Computed values

crystal & space group & system & method & total magnetic moment per atom [μB per atom] \\
\hline
HfMo4Se10 & P-3m1 & on the lattice of HfSn4Se10 & optB86b-vdW & 0.22 \\